C-doped AlAs (F-43m, 6.8×10²⁰ cm⁻³, 3.12% of Al sites substituted) (ordered array of charge-neutral dopants, undoped r2SCAN cell parameters, dopant point group -43m) was studied in DFT (r2SCAN) (remark: not checked against measurements), where its mean nearest-neighbor distance of C equals 2.181 Å, its displacement of C from the lattice site equals 0.00 Å, its magnetic moment per dopant equals 0.84 μB and its mean nearest-neighbor distance of the replaced atom in the undoped host equals 2.459 Å.